orthorhombic RuIr$_2$Ga$_3$ in Cmmm, orthorhombic | DFT (r2SCAN) | ⟨ε$_2$^inter⟩ (800–2500 nm) 14
monoclinic Ta$_2$Nb$_2$C$_3$ in C2/m, monoclinic | DFT (r2SCAN) | ⟨ε$_2$^inter⟩ (800–2500 nm) 31
orthorhombic BaTaS$_3$ in Pnma, orthorhombic | DFT (r2SCAN) | ⟨ε$_2$^inter⟩ (800–2500 nm) 0.74
tetragonal La$_2$RhIr$_3$Si$_4$ in P$\bar{4}$m2, tetragonal | DFT (r2SCAN) | ⟨ε$_2$^inter⟩ (800–2500 nm) 22
Sc3PTe2 in C2/m | DFT (r2SCAN) | ⟨ε$_2$^inter⟩ (800–2500 nm) 11
tetragonal BaNi$_2$As$_2$ | DFT (r2SCAN) | ⟨ε$_2$^inter⟩ (800–2500 nm) 16
tetragonal NbRuRhGa in I$\bar{4}$m2, tetragonal | DFT (r2SCAN) | ⟨ε$_2$^inter⟩ (800–2500 nm) 13
tetragonal LaCu$_2$InGe in P4/nmm, tetragonal | DFT (r2SCAN) | ⟨ε$_2$^inter⟩ (800–2500 nm) 23
Sc4CTe2S in P2/m | DFT (r2SCAN) | ⟨ε$_2$^inter⟩ (800–2500 nm) 12
Ni2RhAu in P4/mmm | DFT (r2SCAN) | ⟨ε$_2$^inter⟩ (800–2500 nm) 60
monoclinic Ni$_3$Au$_2$Zn$_4$ in C2/m, monoclinic | DFT (r2SCAN) | ⟨ε$_2$^inter⟩ (800–2500 nm) 32
ScCuGe in Pnma | DFT (r2SCAN) | ⟨ε$_2$^inter⟩ (800–2500 nm) 25
tetragonal Ta$_4$ZnSi in P4/mcc, tetragonal | DFT (r2SCAN) | ⟨ε$_2$^inter⟩ (800–2500 nm) 30
orthorhombic V$_3$Co$_3$Pt$_2$ in Pmmm, orthorhombic | DFT (r2SCAN) | ⟨ε$_2$^inter⟩ (800–2500 nm) 50
hexagonal La$_3$RhGa$_3$Ge$_2$ in P$\bar{6}$2m, hexagonal | DFT (r2SCAN) | ⟨ε$_2$^inter⟩ (800–2500 nm) 21
orthorhombic V$_4$MoCr$_3$ in Pmmm, orthorhombic | DFT (r2SCAN) | ⟨ε$_2$^inter⟩ (800–2500 nm) 30